Computed values

With r²SCAN, we obtain for Cl trapped at a vacancy of Al in CoAl [Pm-3m] (Cl next to 8 Co and 1 Al) (remark: run without spin, though r2SCAN would give the crystal moments) a shortest chlorine-cobalt distance of 2.20 Å, a shortest chlorine-aluminum distance of 2.48 Å and a Cl–vacancy distance (vacancy on the nearest ideal Al site) of 0.49 Å.
Calculations on Cl substituting for Si at the Σ11 (113)[11̄0] symmetric tilt grain boundary in fluorite CoSi₂ (GB solute coverage = 2.13 atoms nm⁻²) with r²SCAN yield a minimum Cl-Co internuclear distance of 2.22 Å, a minimum Cl-Si internuclear distance of 2.26 Å and a grain boundary expansion relative to the clean boundary, measured along the boundary normal of 0.11 Å.